{"compound": "GaGeSe", "space_group": "P6_3mc, No. 186", "method": "r2SCAN+rVV10, averaged at 300 K", "average effective mass of holes [m₀]": 0.39}
{"compound": "As2Mn3", "space_group": "Pn-3m, No. 224", "method": "r2SCAN+rVV10, averaged at 300 K", "average effective mass of holes [m₀]": 1.30}
{"compound": "Rb4BaAs2Se", "space_group": "I4/mcm", "method": "r2SCAN+rVV10, averaged at 300 K", "average effective mass of holes [m₀]": 0.57}
{"compound": "BaGa2Se4", "space_group": "Cccm", "method": "r2SCAN+rVV10, averaged at 300 K", "average effective mass of holes [m₀]": 1.00}
{"compound": "Al2HgSe4", "space_group": "Fd-3m, No. 227", "method": "a calculation of effective masses (r2SCAN on HSE06's structure, without spin-orbit coupling)", "average effective mass of holes [m₀]": 0.56, "electron density-of-states effective mass [m₀]": 0.07, "m*_e along the lightest axis [m₀]": 0.08, "electron effective mass in the heaviest direction [m₀]": 0.08, "interband spacing to the next-higher band at the electron band edge [eV]": 0.41, "DOS effective mass m_d* for holes [m₀]": 4.76}
{"compound": "GeN2Sr", "space_group": "I-42d, No. 122", "method": "r2SCAN, averaged at 300 K", "average effective mass of holes [m₀]": 1.44}
{"compound": "KMgSb", "space_group": "P4/nmm", "method": "a calculation of effective masses (r2SCAN on HSE06's structure, without spin-orbit coupling)", "average effective mass of holes [m₀]": 0.64, "electron density-of-states effective mass [m₀]": 0.42, "m*_e along the lightest axis [m₀]": 0.22, "electron effective mass in the heaviest direction [m₀]": 1.66, "interband spacing to the next-higher band at the electron band edge [eV]": 0.18, "DOS effective mass m_d* for holes [m₀]": 3.62}
{"compound": "6H-PbI2", "space_group": "P3m1", "method": "r2SCAN+rVV10, averaged at 300 K", "average effective mass of holes [m₀]": 1.15}
{"compound": "BiCl3", "space_group": "P-31c, No. 163", "method": "r2SCAN+D4, averaged at 300 K", "average effective mass of holes [m₀]": 0.62}
{"compound": "Tl2PtTiS4", "space_group": "I4/mcm", "method": "PBE, averaged at 300 K", "average effective mass of holes [m₀]": 0.731}
{"compound": "BaPb2V2O8", "space_group": "R-3m", "method": "r2SCAN, averaged at 300 K", "average effective mass of holes [m₀]": 1.48}
{"compound": "O2SrZn", "space_group": "Pnma, No. 62", "method": "r2SCAN, averaged at 300 K", "average effective mass of holes [m₀]": 2.20}
{"compound": "NbS3-I", "space_group": "P-1", "method": "r2SCAN+rVV10, averaged at 300 K", "average effective mass of holes [m₀]": 1.61}
{"compound": "cubic KNbO3", "method": "r2SCAN, averaged at 300 K", "average effective mass of holes [m₀]": 1.98}
{"compound": "Al4SiTe4", "space_group": "I-4, No. 82", "method": "PBE, averaged at 300 K", "average effective mass of holes [m₀]": 0.60}
{"compound": "GeO4Tl4", "space_group": "I-4, No. 82", "method": "r2SCAN, averaged at 300 K", "average effective mass of holes [m₀]": 1.69}
{"compound": "TlMnF3", "space_group": "Pm-3m", "method": "r2SCAN, averaged at 300 K", "average effective mass of holes [m₀]": 9.19}
{"compound": "O4SiSn", "space_group": "I4_1/amd, No. 141", "method": "a calculation of effective masses (r2SCAN on HSE06's structure, without spin-orbit coupling)", "average effective mass of holes [m₀]": 2.42, "electron density-of-states effective mass [m₀]": 0.31, "m*_e along the lightest axis [m₀]": 0.31, "electron effective mass in the heaviest direction [m₀]": 0.33, "interband spacing to the next-higher band at the electron band edge [eV]": 2.05, "DOS effective mass m_d* for holes [m₀]": 3.01}
{"compound": "LuSc(BO3)2", "space_group": "P2/c", "method": "r2SCAN, averaged at 300 K", "average effective mass of holes [m₀]": 1.87}
{"compound": "BrFPb", "space_group": "P4/nmm, No. 129", "method": "r2SCAN, averaged at 300 K", "average effective mass of holes [m₀]": 1.09}
{"compound": "FeGaIn2Se4", "space_group": "P1, No. 1", "method": "r2SCAN+rVV10, averaged at 300 K", "average effective mass of holes [m₀]": 0.75}
{"compound": "InS", "space_group": "P4122", "method": "r2SCAN+rVV10, averaged at 300 K", "average effective mass of holes [m₀]": 0.35}
{"compound": "LiSbSr", "space_group": "Pnma, No. 62", "method": "r2SCAN+rVV10, averaged at 300 K", "average effective mass of holes [m₀]": 0.35}
{"compound": "Cs2AgPdCl5", "space_group": "P4/mmm", "method": "a calculation of effective masses (r2SCAN on HSE06's structure, without spin-orbit coupling)", "average effective mass of holes [m₀]": 1.33, "electron density-of-states effective mass [m₀]": 0.51, "m*_e along the lightest axis [m₀]": 0.50, "electron effective mass in the heaviest direction [m₀]": 0.58, "interband spacing to the next-higher band at the electron band edge [eV]": 3.65, "DOS effective mass m_d* for holes [m₀]": 3.32}